Simulation summary

OH-terminated m-ZrO₂(-111) (4.5 bridging OH nm⁻²), surface Zr atom (bonded to 6 O, and to O of the adsorbate; 1.5 Å below the adsorbate-free surface's top heavy atom; one of 2 alike) beside intact adsorbed Hf(OMe)4, adsorption density 0.75 nm⁻² by r2SCAN ΔSCF on r2SCAN+rVV10 geometries (remark: its lab check passed, but had no case like this; its calibration, in a metal, may not carry over; a bond of the surface opens; less sure for a transition metal in a compound) → core-level Zr 3d5/2 binding energy (from the vacuum level of the adsorbate-free surface, calibrated to one measured line) 186.10 eV